Calculated properties

Task: estimate the r2SCAN+rVV10 result for a free-standing (111) film of 5 cation layers cut from polar orthorhombic (Pca21) HfO2 (polar axis c, 1×2 cell, with 3 × (OH⁻ added on the positive face and H⁺ added on the negative face) per 90 Å² cell) (remark: not checked against measurements).
Answer: average M–O_3c bond length on the positive polar face 2.18 Å, average Bader charge of 3-fold coordinated O on the positive polar surface -1.33 e, average M–O_4c bond length on the positive polar face 2.17 Å, average Bader charge of 4-fold coordinated O on the positive polar surface -1.33 e, avg. OH–cation bond length (CN 2, positive polar face) 2.19 Å and average net Bader charge of 2-fold cation-coordinated OH at the positive polar surface -0.69 e

Q: What does r2SCAN+rVV10 give for a vacuum-separated Hf₀.₅Zr₀.₅O₂ (111) slab containing 2 cation planes and constructed from the non-centrosymmetric orthorhombic structure (space group Pca2_1) (polar axis c, Hf and Zr in alternate planes, in-plane lattice relaxed, with areas as cut, bare, faces named by its polarization as cut) (remark: not checked against measurements; the film left that phase as it relaxed, and what it became depends on the search)?
A: The average bond length d_avg of O coordinated to 3 metal atoms at the surface with negative polarization charge is 2.12 Å, the average net Bader charge of O with 3 cation neighbors at the P− surface is -1.32 e, the average bond length d_avg of O coordinated to 4 metal atoms at the surface with negative polarization charge is 2.15 Å and the average net Bader charge of O with 4 cation neighbors at the P− surface is -1.34 e.

Q: What does r2SCAN+rVV10 give for a slab model of the orthorhombic Pbcn ZrO₂ (110) surface (free-standing, 4 cation layers) (indexed on a 5.0 × 5.6 × 5.2 Å cell, with 2 H2O taken up on each face per 39 Å² cell) (remark: not checked against measurements; the Pbcn crystal isn't quite a minimum; it may have no barrier to the lower form; only metastable)?
A: The average surface M–O_3c bond length is 2.12 Å, the Bader partial charge averaged over surface oxygen atoms bridging 3 cations is -1.33 e, the average surface M–O_4c bond length is 2.23 Å, the Bader partial charge averaged over surface oxygen atoms bridging 4 cations is -1.35 e, the average metal–OH bond length of surface μ_1-OH is 1.99 Å and the average q_Bader of surface OH bound to 1 cation is -0.67 e.